Formula, Space group, Case, Theory, Lattice strain perpendicular to the (0001) planes [%]
Pb3SSe2, P-3m1, "biaxial ε∥ = +0.75%, (0001) plane", DFT (r2SCAN), -0.787
Mn2Rh3Sb, P-3m1, "biaxial ε∥ = +3%, (0001) plane", DFT (PBEsol), -1.924
MnCo4In3, R-3m, "biaxial ε∥ = +1%, (0001) plane", DFT (PBEsol), -0.624
MgTi3Ru4, R-3m, "biaxial ε∥ = -1%, (0001) plane", DFT (r2SCAN), 1.067
ZrNb3Se8, R-3m, "biaxial ε∥ = -2.4%, (0001) plane", r²SCAN+rVV10, 1.118
In4Te2SeS, R3m, +1.5% biaxial strain in the (0001) plane, HSE06+D3, -1.394
Zr2IrRu3, R-3m, "biaxial ε∥ = +0.75%, (0001) plane", DFT (r2SCAN), -0.685
La2Cu2PbSn, P-6m2, -1.6% biaxial strain in the (0001) plane, DFT (r2SCAN), 1.742
Si3C2Sn, P3m1, -0.75% biaxial strain in the (0001) plane, DFT (r2SCAN), 0.246
Bi2S3 (bismuth(III) sulfide), P31c, "biaxial ε∥ = -0.8%, (0001) plane", hybrid DFT (HSE06), 0.127
Hf5S2Se6Te2, P3m1, "biaxial ε∥ = +2.4%, (0001) plane", r²SCAN+D3(BJ), -1.198
Be3Zn3S4Te2, P3m1, "biaxial ε∥ = -0.75%, (0001) plane", hybrid DFT (HSE06), 0.355
Mg3Nb6O11, P-3m1, -0.75% biaxial strain in the (0001) plane, hybrid DFT (HSE06), 0.547
CoIn8, P-62m, -0.75% biaxial strain in the (0001) plane, DFT (r2SCAN), 0.653
Al6GaP4As3, R3m, "biaxial ε∥ = +1.6%, (0001) plane", hybrid DFT (HSE06), -0.780
Sb4Se3, R-3m, "biaxial ε∥ = +3%, (0001) plane", rev-vdW-DF2, -3.665
TiW2AlC2, P63/mmc, "biaxial ε∥ = +3%, (0001) plane", DFT (r2SCAN), -2.220
15R-zinc sulphide, -, "biaxial ε∥ = +1.5%, (0001) plane", DFT (r2SCAN), -0.852
Chevrel-phase NpMo6Se8, -, "biaxial ε∥ = +1%, (0001) plane", DFT (PBEsol), -0.540
WTiS2Se2, P-6m2, "biaxial ε∥ = +1.2%, (0001) plane", r²SCAN+D3(BJ), -0.463
Hg3Mg5S7Se, P3m1, +1% biaxial strain in the (0001) plane, DFT (r2SCAN), -0.928
SrB2PbO6, R-3, "biaxial ε∥ = +3%, (0001) plane", hybrid DFT (HSE06), -3.597
Fe2Sb3, R-3c, -0.75% biaxial strain in the (0001) plane, DFT (PBEsol), 0.840
InAlS3, R3c, "biaxial ε∥ = +2%, (0001) plane", DFT (PBEsol), -1.485